Computed values

gaseous SiH2(NEt2)2, name: bis(diethylamino)silane (BDEAS) | binary-encounter-Bethe (BEB) theory on G0W0 levels//ωB97X-D3(BJ) (remark: not checked against measurements) | electron-impact ionization rate coefficient (Maxwellian electrons, kT = 2 eV) 8.9e-16 m³/s | electron-impact ionization rate coefficient (Maxwellian electrons, kT = 3 eV) 6.7e-15 m³/s | electron-impact ionization rate coefficient (Maxwellian electrons, kT = 5 eV) 4.3e-14 m³/s | electron-impact ionization rate coefficient (Maxwellian electrons, kT = 10 eV) 2.3e-13 m³/s
gaseous MgH(NiPr2), name: (diisopropylamido)hydridomagnesium | binary-encounter-Bethe (BEB) theory on G0W0 levels//ωB97X-D3(BJ) (remark: not checked against measurements) | electron-impact ionization rate coefficient (Maxwellian electrons, kT = 2 eV) 9.4e-16 m³/s | electron-impact ionization rate coefficient (Maxwellian electrons, kT = 3 eV) 6.2e-15 m³/s | electron-impact ionization rate coefficient (Maxwellian electrons, kT = 5 eV) 3.6e-14 m³/s | electron-impact ionization rate coefficient (Maxwellian electrons, kT = 10 eV) 1.8e-13 m³/s
gaseous SnH3(SH), name: trihydrido(sulfanyl)tin | binary-encounter-Bethe (BEB) theory on G0W0 levels//ωB97X-D3(BJ) (remark: not checked against measurements) | electron-impact ionization rate coefficient (Maxwellian electrons, kT = 2 eV) 3.4e-16 m³/s | electron-impact ionization rate coefficient (Maxwellian electrons, kT = 3 eV) 2.8e-15 m³/s | electron-impact ionization rate coefficient (Maxwellian electrons, kT = 5 eV) 1.7e-14 m³/s | electron-impact ionization rate coefficient (Maxwellian electrons, kT = 10 eV) 8.1e-14 m³/s
gaseous MnCp(CO)2(N2), name: dicarbonyl(cyclopentadienyl)(dinitrogen)manganese | binary-encounter-Bethe (BEB) theory on G0W0 levels//ωB97X-D3(BJ) (remark: not checked against measurements) | electron-impact ionization rate coefficient (Maxwellian electrons, kT = 2 eV) 9.3e-16 m³/s | electron-impact ionization rate coefficient (Maxwellian electrons, kT = 3 eV) 5.7e-15 m³/s | electron-impact ionization rate coefficient (Maxwellian electrons, kT = 5 eV) 3.2e-14 m³/s | electron-impact ionization rate coefficient (Maxwellian electrons, kT = 10 eV) 1.6e-13 m³/s
gaseous Ru(CO)(NH3), name: ammine(carbonyl)ruthenium | binary-encounter-Bethe (BEB) theory on G0W0 levels//ωB97X-D3(BJ) (remark: not checked against measurements) | electron-impact ionization rate coefficient (Maxwellian electrons, kT = 2 eV) 2.1e-15 m³/s | electron-impact ionization rate coefficient (Maxwellian electrons, kT = 3 eV) 9.7e-15 m³/s | electron-impact ionization rate coefficient (Maxwellian electrons, kT = 5 eV) 3.9e-14 m³/s | electron-impact ionization rate coefficient (Maxwellian electrons, kT = 10 eV) 1.4e-13 m³/s
gaseous RuH(CO)2, name: dicarbonylhydridoruthenium | binary-encounter-Bethe (BEB) theory on G0W0 levels//ωB97X-D3(BJ) (remark: not checked against measurements) | electron-impact ionization rate coefficient (Maxwellian electrons, kT = 2 eV) 7.2e-16 m³/s | electron-impact ionization rate coefficient (Maxwellian electrons, kT = 3 eV) 4.4e-15 m³/s | electron-impact ionization rate coefficient (Maxwellian electrons, kT = 5 eV) 2.3e-14 m³/s | electron-impact ionization rate coefficient (Maxwellian electrons, kT = 10 eV) 1e-13 m³/s
gaseous SiCl(OMe), name: chloro(methoxo)silicon | binary-encounter-Bethe (BEB) theory on G0W0 levels//ωB97X-D3(BJ) (remark: not checked against measurements) | electron-impact ionization rate coefficient (Maxwellian electrons, kT = 2 eV) 2.8e-16 m³/s | electron-impact ionization rate coefficient (Maxwellian electrons, kT = 3 eV) 2.3e-15 m³/s | electron-impact ionization rate coefficient (Maxwellian electrons, kT = 5 eV) 1.5e-14 m³/s | electron-impact ionization rate coefficient (Maxwellian electrons, kT = 10 eV) 8e-14 m³/s
gaseous Ir(MeCp)2, name: bis(methylcyclopentadienyl)iridium | binary-encounter-Bethe (BEB) theory on G0W0 levels//ωB97X-D3(BJ) (remark: not checked against measurements) | electron-impact ionization rate coefficient (Maxwellian electrons, kT = 2 eV) 4.8e-15 m³/s | electron-impact ionization rate coefficient (Maxwellian electrons, kT = 3 eV) 2e-14 m³/s | electron-impact ionization rate coefficient (Maxwellian electrons, kT = 5 eV) 8.4e-14 m³/s | electron-impact ionization rate coefficient (Maxwellian electrons, kT = 10 eV) 3.4e-13 m³/s
gaseous InMe(O2CH), name: (formato)(methyl)indium | binary-encounter-Bethe (BEB) theory on G0W0 levels//ωB97X-D3(BJ) (remark: not checked against measurements) | electron-impact ionization rate coefficient (Maxwellian electrons, kT = 2 eV) 4.2e-16 m³/s | electron-impact ionization rate coefficient (Maxwellian electrons, kT = 3 eV) 2.8e-15 m³/s | electron-impact ionization rate coefficient (Maxwellian electrons, kT = 5 eV) 1.7e-14 m³/s | electron-impact ionization rate coefficient (Maxwellian electrons, kT = 10 eV) 8.4e-14 m³/s
gaseous Si(iBu)Cl3, name: trichloro(isobutyl)silane | binary-encounter-Bethe (BEB) theory on G0W0 levels//ωB97X-D3(BJ) (remark: not checked against measurements) | electron-impact ionization rate coefficient (Maxwellian electrons, kT = 2 eV) 3.5e-16 m³/s | electron-impact ionization rate coefficient (Maxwellian electrons, kT = 3 eV) 3.7e-15 m³/s | electron-impact ionization rate coefficient (Maxwellian electrons, kT = 5 eV) 2.8e-14 m³/s | electron-impact ionization rate coefficient (Maxwellian electrons, kT = 10 eV) 1.6e-13 m³/s
gaseous InMeF, name: fluoro(methyl)indium | binary-encounter-Bethe (BEB) theory on G0W0 levels//ωB97X-D3(BJ) (remark: not checked against measurements) | electron-impact ionization rate coefficient (Maxwellian electrons, kT = 2 eV) 2.8e-16 m³/s | electron-impact ionization rate coefficient (Maxwellian electrons, kT = 3 eV) 1.9e-15 m³/s | electron-impact ionization rate coefficient (Maxwellian electrons, kT = 5 eV) 1.1e-14 m³/s | electron-impact ionization rate coefficient (Maxwellian electrons, kT = 10 eV) 5.7e-14 m³/s
gaseous Ga(NCO)3, name: tris(isocyanato)gallium | binary-encounter-Bethe (BEB) theory on G0W0 levels//ωB97X-D3(BJ) (remark: not checked against measurements) | electron-impact ionization rate coefficient (Maxwellian electrons, kT = 2 eV) 1.6e-16 m³/s | electron-impact ionization rate coefficient (Maxwellian electrons, kT = 3 eV) 1.7e-15 m³/s | electron-impact ionization rate coefficient (Maxwellian electrons, kT = 5 eV) 1.4e-14 m³/s | electron-impact ionization rate coefficient (Maxwellian electrons, kT = 10 eV) 8.5e-14 m³/s